DFT results

crystal	space group	functional	formation energy [eV per atom]	lab value
MnCl2	Cm	DFT (PBE)	-1.08	MnCl2 (R-3m): formation enthalpy -482.3 kJ/mol (298 K)
sodium yttrium indium telluride NaY₂InTe₄	C2/m	HSEsol	-1.34	-